When perovskite gadolinium scandium oxide is calculated with HSE06 (remark: the magnetic order is undecided), the net spin moment is 0.00 μB/atom.
We ran r2SCAN+rVV10 on In2SnTe (space group I-42d) and found that its net spin moment is 0.00 μB/atom.
We ran r2SCAN+rVV10 on ThAsTe (space group P4/nmm, #129) and found that its net spin moment is 0.00 μB/atom.
When BaLaPt$_8$B$_2$ (space group P6/mmm, #191) is calculated with r2SCAN, the net spin moment is 0.00 μB/atom.
We ran r2SCAN on LaNiSb (space group F-43m) and found that its net spin moment is 0.00 μB/atom.
We ran r2SCAN+rVV10 on hexagonal CePd2Ga3 (space group P6/mmm, hexagonal) (remark: the magnetic order is undecided) and found that its net spin moment is 0.00 μB/atom.
When alpha-Cu3V2O8 (space group P-1) is calculated with r2SCAN+rVV10, the net spin moment is 0.00 μB/atom.
We ran r2SCAN on Zr$_2$Mn$_4$P$_3$ (space group P$\bar{6}$2m, #189) and found that its net spin moment is 0.00 μB/atom.